Formula; Method; Remark; Result
amorphous silicon lanthanum oxide (La/(Si+La) = 0.36); a learned potential; -; "density 3.840 g/cm3; number of atoms per unit volume 67.133 atoms/nm³; average cation coordination number 5.105"
amorphous zirconium silicon yttrium oxide (Si/(Zr+Si+Y) = 0.29, Y/(Zr+Si+Y) = 0.1); r²SCAN+rVV10; a learned potential made the glass; "density 4.501 g/cm3; Young's modulus E 110.614 GPa; average cation coordination number 5.655; avg. bond length 2.046 Å; ΔEf -3.458 eV/atom"
amorphous zinc gallium tungsten oxide (Ga/(Zn+Ga+W) = 0.2, W/(Zn+Ga+W) = 0.2); r²SCAN+rVV10; a learned potential made the glass; density 6.00 g/cm3
amorphous Co-P alloy (18 at.% P, balance Co); r²SCAN; a learned potential made the glass; density 8.23 g/cm3